Computed values

At the DFT (PBE) level, Fe2CoNi [P4/mmm] shows a magnetization M of 2.0 Bohr magnetons per atom.

At the DFT (PBE) level, V$_\text{C}^{0}$ (site 1 of 3) in Hf$_2$Ta$_3$C$_5$ [C2/m] (30-atom cell) shows an average outward breathing displacement of the defect's nearest neighbours of 0.096 angstrom and a max. displacement of host atoms of 0.133 angstrom.

According to DFT (PBE), AlGa$_3$O$_6$ [R3] has a mean atomic volume of 10 Å³/atom.

According to DFT (PBEsol), NaZnSb [P4/nmm] (remark: doubtful) has a D(E) averaged from about 0.4 eV below to about 0.4 eV above E$_F$ of 0.114 states/eV per atom.